r2SCAN with HSE06 band edges gives Mg_Y in triclinic Y3BiO7 (P-1, #2) (2i site at (0.46, 0.99, 0.25)) an unpaired-spin count for q = +1 of 0.00, an unpaired-spin count for q = 0 of 1 and an unpaired-spin count for q = -1 of 0.00. r2SCAN+rVV10 with HSE06 band edges predicts that N on S's site in Bi4Se3S3 (Pmc21) (site 2a at 0 0.31 0.87) (remark: further charges may be stable) has an unpaired-spin count for q = +3 of 2 and an unpaired-spin count for q = -1 of 0.00. r2SCAN with HSE06 band edges gives Li_Zn in ilmenite-type zinc metagermanate an unpaired-spin count for q = +1 of 0.00, an unpaired-spin count for q = 0 of 1 and an unpaired-spin count for q = -1 of 0.00. r2SCAN+rVV10 with HSE06 band edges predicts that V_Cs in orthorhombic cesium tetrathioarsenate (Pnma, #62) (4c lattice site at (0.16, 0.25, 0.09) in reduced coordinates) (remark: further charges may be stable) has an unpaired-spin count for q = 0 of 1 and an unpaired-spin count for q = -1 of 0.00. r2SCAN+rVV10 with HSE06 band edges predicts that Cd_i in trigonal ordered Mg0.5Cd0.5Te (P3m1, #156) (remark: further charges may be stable) has an unpaired-spin count for q = +2 of 0.00, an unpaired-spin count for q = +1 of 1 and an unpaired-spin count for q = 0 of 0.00. r2SCAN+rVV10 with HSE06 band edges predicts that Li_Cd in cubic ordered Cd0.75Zn0.25Se (P-43m, #215) (remark: further charges may be stable) has an unpaired-spin count for q = 0 of 1 and an unpaired-spin count for q = -1 of 0.00. r2SCAN with HSE06 band edges predicts that Nb_Lu in scheelite lutetium niobate (remark: further charges may be stable) has an unpaired-spin count for q = +2 of 0.00, an unpaired-spin count for q = +1 of 1 and an unpaired-spin count for q = 0 of 2. r2SCAN with HSE06 band edges predicts that Fe_Be in wurtzite-derived beryllium silicon nitride has an unpaired-spin count for q = +2 of 4, an unpaired-spin count for q = +1 of 5, an unpaired-spin count for q = 0 of 4, an unpaired-spin count for q = -1 of 3 and an unpaired-spin count for q = -2 of 2. r2SCAN+rVV10 with HSE06 band edges gives O vacancy in C18H6F6N2O4 (P21/c) (site 4e at 0.18 0.66 0.31) an unpaired-spin count for q = 0 of 0.00 and an unpaired-spin count for q = -1 of 1. r2SCAN with HSE06 band edges gives interstitial Si in sillimanite (Al2SiO5) (Pnma) an unpaired-spin count for q = -4 of 0.00. r2SCAN with HSE06 band edges predicts that K_Ba in triclinic Ba3Al4O9 (P-1, #2) (2i site at (0.3, 0.22, 0.46)) (remark: further charges may be stable) has an unpaired-spin count for q = 0 of 1 and an unpaired-spin count for q = -1 of 0.00. r2SCAN with HSE06 band edges gives v_O in monoclinic Zn4V2O9 (P21, #4) (Wyckoff site 2a, x = 0.01, y = 0.18, z = 0.08) (remark: further charges may be stable) an unpaired-spin count for q = +2 of 0.00, an unpaired-spin count for q = +1 of 1 and an unpaired-spin count for q = 0 of 0.00. r2SCAN with HSE06 band edges predicts that Cl_O in wolframite-type gallium tantalate (4g site at (0.23, 0.11, 0.92)) has an unpaired-spin count for q = +1 of 0.00, an unpaired-spin count for q = 0 of 1 and an unpaired-spin count for q = -1 of 0.00. r2SCAN+rVV10 with HSE06 band edges gives V_Mg in monoclinic CuMgInTe3 (Cm, #8) (remark: further charges may be stable) an unpaired-spin count for q = -1 of 1 and an unpaired-spin count for q = -2 of 0.00. r2SCAN with HSE06 band edges predicts that V_Sb in half-Heusler HfCoSb (F-43m, #216) has an unpaired-spin count for q = +1 of 0.00, an unpaired-spin count for q = 0 of 1 and an unpaired-spin count for q = -2 of 3. r2SCAN+rVV10 with HSE06 band edges gives Al_Sn in triclinic tin(IV) iodate (P-1, #2) an unpaired-spin count for q = +2 of 1, an unpaired-spin count for q = +1 of 0.00, an unpaired-spin count for q = 0 of 1 and an unpaired-spin count for q = -1 of 0.00.